1. gaseous Co(CO)(NO)(PF3), name: carbonyl(nitrosyl)(trifluorophosphine)cobalt: ωB97M-V//ωB97X-D3(BJ) (remark: spin-contaminated) Co 3d weight in the excess-electron MO of the relaxed anion 88 %, Co 4s weight in the excess-electron MO of the relaxed anion 10 %, rms radius of the added electron's orbital at the anion equilibrium geometry 1.0 Å
2. clean CoSi2(111) surface with Si-Co-Si trilayer termination, MoO2Cl2 adsorbed, 1.10 nm² cell, gas at 10 Pa: transition-state theory on rev-vdW-DF2//r2SCAN+rVV10 (remark: not checked against measurements; the adsorbed molecule has a nearly broken bond) log10 of the equilibrium site occupancy (fraction of sites) by the intact molecule at 250 °C, neglecting reactions 0.0
3. beta-Si3N4, substitutional niobium on the silicon site, net spin 0 μB at charge +1 and 1 μB at charge 0: HISS (remark: such values missed their lab check) Franck–Condon shift d_FC in charge state +1, from the geometry of charge state 0 0.78 eV, S (q = +1, from the q = 0 geometry) 11, effective harmonic phonon energy of the q = +1 potential energy curve in the +1/0 configuration coordinate diagram 59 meV, Franck–Condon shift d_FC in charge state 0, from the geometry of charge state +1 0.77 eV, S (q = 0, from the q = +1 geometry) 12, effective harmonic phonon energy of the q = 0 potential energy curve in the +1/0 configuration coordinate diagram 57 meV
4. amorphous HfO2 with 6.7×10¹⁴ OH/cm², reaction O-H* + HfCp(NMe2)3 → O-Hf(C5H5)(NMe2)2* + HNMe2 (HfCp(NMe2)3 = (cyclopentadienyl)tris(dimethylamido)hafnium) at a full inhibitor layer of hexafluoroacetylacetone (enol) (bound by Hhfac + OH* → C5HO2F6* + H2O; 2.5 per nm²), less one molecule per cell,, 1.19 nm² cell: HSE06-D3(BJ)//r2SCAN+rVV10 (remark: not checked against measurements; one patch of a glass that a learned potential made; the reference layer relaxed to a lower form) final-state energy with products adsorbed, relative to reactants at infinite separation -0.92 eV, reaction energy including product desorption, relative to the separated reactants -0.26 eV
5. bare TiN(100), C atom (in C3H9Si; bonded to 3 H and Si; one of 3 alike) of the adsorbed product of the step SiMe3(NMe2) → SiMe3* + NMe2*, coverage 0.86 per nm²: RPBE ΔSCF on r2SCAN+rVV10 geometries (remark: its lab check passed, but had no case like this; the product may have lower forms; the hole is probably overscreened in this small cell) C 1s XPS peak position on a Fermi-referenced binding-energy scale calibrated with one measured line 285.28 eV
6. amorphous InGaZnO_x (In/Ga/Zn molar ratio 5/1/3), O atom (neighbours Ga at 1.94 Å (which has 5 O), In at 2.07 Å (5 O), In at 2.09 Å (5 O); 2.44 Å from the defect) at interstitial H (charge -1; as H on metal; nearest metals In at 1.8 Å, In at 2.3 Å, In at 2.4 Å, Zn at 2.7 Å and In at 3.4 Å): r2SCAN (remark: such values missed their lab check; a learned potential made the glass; usually not the lowest form at this charge; includes a lasting rearrangement of the glass) C_Q (e²qQ/h) of ¹⁷O 4.45 MHz, η_Q 0.10
7. unsupported (101) nanosheet comprising 6 cationic layers of orthorhombic Pca21-ZrO2, polar axis c, bare: r2SCAN+rVV10 (remark: not checked against measurements; includes the effect of the field from its faces' net charge; it may have no barrier to the lower form; only metastable) excess normal force per unit width per face along the 5.06 Å cell edge (positive in tension) -2.86 N/m, excess stress per surface transverse to the 5.06 Å cell edge (positive values tensile) 2.50 N/m, absolute in-plane excess shear stress per surface parallel to the 5.06 Å cell edge 0.02 N/m
8. free-standing GaTe monolayer with an H adatom: HSE06 (remark: the same atoms are lower as another defect; such sites, shapes and spins missed their lab check) out-of-plane height of H above the monolayer's outer atomic plane in the 0 charge state 1.16 Å, Bader charge of the H atom in charge state 0 -0.21 e, net spin magnetic moment (q = -1) 0.0 μ_B, d_NN(H–Te), q = -1 1.80 Å, out-of-plane height of H above the monolayer's outer atomic plane in the -1 charge state 1.05 Å, Bader charge of the H atom in charge state -1 -0.30 e
9. amorphous SiO2 with 4.1×10¹⁴ OH/cm², reaction O-H* + Ru(EtCp)2 → O-Ru(EtCp)* + EtCpH (Ru(EtCp)2 = bis(ethylcyclopentadienyl)ruthenium) at a full inhibitor layer of CF3COOH (bound by CF3COOH + OH* → C2O2F3* + H2O; 3.4 per nm²), less one molecule per cell,, 1.45 nm² cell: optB88-vdW//r2SCAN+rVV10 (remark: not checked against measurements; one patch of a glass that a learned potential made; the slab has a lower form) final-state energy with products adsorbed, relative to reactants at infinite separation 0.63 eV
10. one Cr atom on free-standing single-layer 1H-MoS2 with a lone substitutional Nb on one Mo position, where it lands, in a periodic sheet of 81 atoms: r2SCAN+rVV10 energy of the highest occupied state referenced to the atom-side vacuum level -5.23 eV, energy of the lowest unoccupied state referenced to the atom-side vacuum level -3.96 eV
11. cleavage of the Si–O bond by NH3 in water for the Si(OH)2F-OSiH3 cluster model of SiO2, 3 further explicit waters, etchant at 1 mol/L, associative path: ωB97M-V/C-PCM//B3LYP-D4 (remark: this method missed its lab check) G(INT3, adduct) − G(separated reactants) at 25 °C 81.7 kJ/mol, fourth transition-state free energy with respect to infinitely separated reactants (silicon–oxygen bond cleavage, 25 °C) 88.7 kJ/mol, ΔG of the product complex vs. separated reactants (25 °C) 33.4 kJ/mol
12. cleavage of iodine from surface-bound AlI3, with AlI2 and I both staying adsorbed, on Al3Ta(110) terminated by aluminum: RPBE//rev-vdW-DF2 (remark: this method puts whole depositions too far uphill) reaction energy E_rxn, non-interacting separate adsorbates 0.12 eV
13. one Li atom on substrate-free monolayer 1H-MoTe2 with an isolated O_Te point defect in the top Te sublayer, where it lands from below: r2SCAN+rVV10 (remark: this method missed its lab check) height above the mid-plane of the sheet -3.43 Å
14. the reaction Mo(NH2)I3* → Mo(NH2)I2* + I* on Mo/N-terminated β-Mo2N(001): harmonic transition-state theory on r2SCAN+rVV10//rev-vdW-DF2 (remark: the same calculation in rev-vdW-DF2 missed its lab check on barriers; the program warned about an electronic state; may include the slab's own magnetism; further bonds break past the saddle) base-10 logarithm of the per-site reverse rate constant in s⁻¹ at 300 °C and unit coverages 8.8
15. CH3O_ad → HCHO_ad + H_ad on RhSi(011) (MnP-type, Si-terminated, axes b < a < c): harmonic transition-state theory on optB88-vdW//rev-vdW-DF2 (remark: the same calculation in rev-vdW-DF2 missed its lab check on barriers) log10 k_fwd (s⁻¹) at 200 °C -1.0, log10 k_fwd (s⁻¹) at 300 °C 1.2, log10 k_fwd (s⁻¹) at 400 °C 2.8, base-10 logarithm of the per-site reverse rate constant in s⁻¹ at 300 °C and unit coverages 7.2
16. zinc-blende GaP (F-43m), interstitial Fe: HSE06 (remark: a lower state may be missing; this method missed its lab check on levels) ZPL energy for hole capture by the 0 charge state 1.76 eV, relaxation energy for hole capture in charge state 0 0.37 eV, E_em (radiative h⁺ capture, initial charge 0) 1.39 eV, PL band width W(300 K) for hole capture by the 0 state 0.34 eV